Simulation summary

## HfZrTi2Si8 in Cm
LDA results
remark: doubtful: it includes the strain energy of another functional's geometry
energy of mixing ΔE_mix (reference states: ZrTiSi4 and HfTiSi4, both in space group Amm2): 0.021 meV/atom